{"formula": "TmNb2B6", "sg": "P6/mmm", "xc": "DFT (r2SCAN)", "heat of formation [eV per atom]": -0.81}
{"formula": "AcZnGa3", "sg": "I4mm", "xc": "r²SCAN+rVV10", "heat of formation [eV per atom]": -0.57}
{"formula": "As2Te2Se", "sg": "R-3m", "xc": "r²SCAN+rVV10", "mass density [g/cm³]": 6.01, "energy relative to the most stable decomposition products [meV atom⁻¹]": -1, "E_coh per atom [eV per atom]": 2.80}
{"formula": "Zn2GaO2N", "sg": "Cmc21", "xc": "HSE06+D3", "calculated smallest direct band-gap energy Eg,dir [eV]": 2.70, "calculated Eg^SOC [eV]": 2.69, "mass density [g/cm³]": 5.92, "energy relative to the most stable decomposition products [meV atom⁻¹]": 20}